Calculated properties

Crystal, Space group, Case, Functional, E_form [eV]
monoclinic In₂Ga₂P₃As, Pm, "neutral As_P defect (site 2 of 6), relative to the pure elements, supercell of 32 atoms", SevenNet-0 (machine-learned potential), 0.0